Simulation summary

PBEsol gives polar Pca2₁ HfO₂ containing Y on 6.25% of cation sites together with compensating O-site vacancies on 1.56% of O sites ((001) layer under equibiaxial strain of -1%, one Hf₃₀Y₂O₆₃ special quasi-random cell, domain-wall-free polarization reversal through the tetragonal phase) (remark: not checked against measurements) an energy barrier for polarization reversal of 64.0 meV per formula unit, a relative energy of the reversed state (initial state = 0, dopants not redistributed) of 17.1 meV per formula unit and a spontaneous polarisation along c, taken as half the switched charge of 52.2 μC/cm².
rev-vdW-DF2 predicts that CH3C adsorbed on Al/Cu-terminated θ-CuAl2(101) has a shortest C–Cu bond length between adsorbate and surface of 1.96 Å, a shortest C–Al bond length between adsorbate and surface of 1.96 Å, a d(C–C) in the adsorbate of 1.51 Å and a d(C–H) in the adsorbate of 1.10 Å.